DFT results

1. Pt2Pd8Sn (C2/m), (001) surface, 5.9 Å film: DFT (PBEsol) surface energy γ 2.22 J/m^2
2. Ir1 N3 Sr3(0001) slab (#176), t$_{film}$ = 10.5 Å: SG4 (remark: doubtful: it includes the strain energy of another functional's geometry) surface energy γ 0.66 J/m^2
3. Au(311) slab (#229), t$_{film}$ = 12.2 Å: LDA (VWN) (remark: doubtful: it includes the strain energy of another functional's geometry) surface energy γ 1.08 J/m^2; vs experimental value: Au (fcc, Fm-3m): mean surface energy 1.4 J/m² (solid surface tension)
4. In1 Ti8(001) slab (#139), t$_{film}$ = 3.9 Å: r2SCAN meta-GGA surface energy γ 1.68 J/m^2
5. HfTa5W6 (Immm), (001) surface, 20.5 Å film: HISS (remark: doubtful: it includes the strain energy of another functional's geometry) surface energy γ 3.38 J/m^2
6. Ni1 Ru4 Zr5(110) slab (#123), t$_{film}$ = 6.8 Å: DFT (PBEsol) surface energy γ 2.16 J/m^2
7. Ag2 Au3 Pt2(100) slab (#12), t$_{film}$ = 9.5 Å: HSE03 (remark: doubtful: it includes the strain energy of another functional's geometry) surface energy γ 1.25 J/m^2
8. P4 Pd2 Sr1(100) slab (#139), t$_{film}$ = 13.8 Å: r2SCAN meta-GGA surface energy γ 0.56 J/m^2
9. Fr2Pd3Te4 (Fmmm), (110) surface, 8.9 Å film: DFT (PBEsol) surface energy γ 0.58 J/m^2
10. Mn5 Ta4 Ti1(110) slab (#123), t$_{film}$ = 8.5 Å: DFT (PBEsol) surface energy γ 3.12 J/m^2
11. Cd1 Cu2 S3 Se1 Si1(010) slab (#8), t$_{film}$ = 11.6 Å: r2SCAN meta-GGA surface energy γ 0.60 J/m^2
12. Sc2Cu2Sn (Cmmm), (110) surface, 11.9 Å film: rMS-RPBEl (remark: doubtful: it includes the strain energy of another functional's geometry) surface energy γ 1.48 J/m^2
13. Br1 I2 Na3(110) slab (#139), t$_{film}$ = 15.7 Å: WC (remark: doubtful: it includes the strain energy of another functional's geometry) surface energy γ 0.12 J/m^2
14. Ag2 Au1 In1(11-20) slab (#156), t$_{film}$ = 4.5 Å: r2SCAN meta-GGA surface energy γ 0.76 J/m^2
15. Mg2 Rh1 Sr1(11-20) slab (#160), t$_{film}$ = 11.5 Å: r2SCAN meta-GGA surface energy γ 0.79 J/m^2
16. La4 Se5 Sr1(110) slab (#139), t$_{film}$ = 12.1 Å: HSEsol (remark: doubtful: it includes the strain energy of another functional's geometry) surface energy γ 0.58 J/m^2